First-principles data

With r²SCAN, we obtain for Sc6Sb5Se (C2/m) a unit-cell edge length a of 7.128 Å, a lattice parameter b of 12.33 Å and a lattice constant c of 7.125 Å.

With rVV10, we obtain for Ge3ZnO4 (Pm) (remark: doubtful) a unit-cell edge length a of 4.447 Å.

Calculations on GaPO2S2 (P1) with HSE yield a unit-cell edge length a of 5.155 Å, a lattice parameter b of 5.401 Å and a lattice constant c of 5.462 Å.

With HSE, we obtain for silver metaantimonate (AgSbO3) (C2/m) a unit-cell edge length a of 5.397 Å, a lattice parameter b of 9.182 Å and a lattice constant c of 6.277 Å.